Simulation summary

| crystal | case | method | remark | transition-state energy referenced to the reactants at infinite separation [eV] | transition-state energy relative to the adsorbed state [eV] |
|---|---|---|---|---|---|
| amorphous SiO2 with 4.1 OH per nm² | reaction [C2H3O2]* + Zr(NMe2)4 → NMe2* + [C2H3O2]Zr(NMe2)3 (Zr(NMe2)4 = tetrakis(dimethylamido)zirconium) at a full inhibitor layer of acetic acid (bound by AcOH + OH* → C2H3O2* + H2O; 3.4 per nm²), less one molecule per cell,, 1.45 nm² cell | rev-vdW-DF2//r2SCAN+rVV10 | not checked against measurements; an unconfirmed saddle; one patch of a glass that a learned potential made; the slab has a lower form | -0.49 | 0.31 |